- as-grown Ge:Ga (Ga concentration 10^20 cm⁻³, growth at 750 °C): VASP (PBEsol with hybrid band edges) log₁₀ of the valence-band hole concentration in cm⁻³ 20.00, EA − EV 0.00817 eV, log₁₀ of the charge carried by compensating defects in e per cm³ 12.64
- 4H polytype of SiC containing 10^20.2 Al dopant atoms/cm³ after growth at 1400 °C with anion share 1: VASP (PBEsol) log₁₀ of the valence-band hole concentration in cm⁻³ 19.77, log₁₀ of the charge carried by compensating defects in e per cm³ 16.04, supersaturation (μ − μ_sat) 0.251 eV
- crystal of GaSe grown at anion share 0 and a temperature of 600 °C, with phosphorus doping of 10^15.3 per cm³: our DFT code (r2SCAN) log₁₀ of the valence-band hole concentration in cm⁻³ 15.10, EA − EV 0.193 eV, log₁₀ of the charge carried by compensating defects in e per cm³ 14.24, log₁₀ of the solubility C_sol in cm⁻³ 16.98, supersaturation (μ − μ_sat) -0.416 eV
- crystal of ZnTe grown at anion share 0.5 and a temperature of 1000 °C, with lithium doping of 10^19.86 per cm³: our DFT code (r2SCAN) log₁₀ of the valence-band hole concentration in cm⁻³ 19.72, log₁₀ of the charge carried by compensating defects in e per cm³ 18.72, log₁₀ of the solubility C_sol in cm⁻³ 20.59, supersaturation (μ − μ_sat) -0.167 eV
- crystal of ZnTe grown at anion share 0.33 and a temperature of 1000 °C, with phosphorus doping of 10^19.3 per cm³: HSE (33% exchange) defect energies with mass action log₁₀ of the valence-band hole concentration in cm⁻³ 19.30, log₁₀ of the charge carried by compensating defects in e per cm³ 16.95, supersaturation (μ − μ_sat) -0.110 eV
- GaSe-based alloy (InSe fraction: 50%, dopant: Zn, doping level: 10^17.55/cm³, growth temp.: 650 °C, anion share: 1): VASP (PBEsol) log₁₀ of the valence-band hole concentration in cm⁻³ 17.30, log₁₀ of the charge carried by compensating defects in e per cm³ 16.84, supersaturation (μ − μ_sat) 0.0127 eV
- InSe co-doped with 10^17.35 cm⁻³ Cd and 10^17 cm⁻³ Sn and grown at 650 °C with an anion share of 0.85: our DFT code (r2SCAN) log₁₀ of the valence-band hole concentration in cm⁻³ 16.99, log₁₀ of the charge carried by compensating defects in e per cm³ 16.83, log₁₀ of the solubility C_sol in cm⁻³ 18.01, supersaturation (μ − μ_sat) -0.159 eV
- tantalum-doped WSe2 with a dopant concentration of 10^20.5 cm⁻³, annealed at 800 °C after growth at 1000 °C, an anion share of 0.5 and a hydrogen partial pressure of 10^−1.5 bar: VASP (PBEsol with hybrid band edges) log₁₀ of the valence-band hole concentration in cm⁻³ 20.50, EA − EV 0.158 eV, log₁₀ of the solubility C_sol in cm⁻³ 20.78, supersaturation (μ − μ_sat) -0.159 eV
- 4H polytype of SiC containing 10^18 Ga dopant atoms/cm³ after growth at 1900 °C with anion share 0.8: VASP (PBEsol) log₁₀ of the valence-band hole concentration in cm⁻³ 17.45, EA − EV 0.160 eV, log₁₀ of the charge carried by compensating defects in e per cm³ 14.04, log₁₀ of the solubility C_sol in cm⁻³ 19.37, supersaturation (μ − μ_sat) -0.663 eV
- diamond (C), doped with 10^20.7 cm⁻³ B, grown at 1500 °C: VASP (PBEsol) log₁₀ of the valence-band hole concentration in cm⁻³ 20.70, log₁₀ of the solubility C_sol in cm⁻³ 20.08, supersaturation (μ − μ_sat) 0.495 eV
- crystal of GaP grown at anion share 0 and a temperature of 900 °C, with magnesium doping of 10^17 per cm³: our DFT code (r2SCAN) log₁₀ of the valence-band hole concentration in cm⁻³ 16.98, EA − EV 0.0392 eV, supersaturation (μ − μ_sat) -0.554 eV
- crystal of WS2 grown at anion share 0.7 and a temperature of 700 °C, with niobium doping of 10^19.2 per cm³: VASP (PBEsol with hybrid band edges) log₁₀ of the valence-band hole concentration in cm⁻³ 17.96, supersaturation (μ − μ_sat) -0.437 eV